1. K₃BiO₄ [P1̄, #2], (100)-oriented surface, thickness t = 12.1 Å: DFT (r2SCAN) electron affinity χ 2.82 eV
2. cobaltite (CoAsS), (010)-oriented surface, thickness t = 16.5 Å: DFT-LDA electron affinity χ 4.77 eV
3. InGaTe₃ [P2₁/c, #14], (001)-oriented surface, thickness t = 11.0 Å: DFT (PBEsol) electron affinity χ 4.30 eV
4. SnGe2 [C2/m], (100) surface, 18.9 Å film, hydrogen-capped: EV93 electron affinity χ 3.79 eV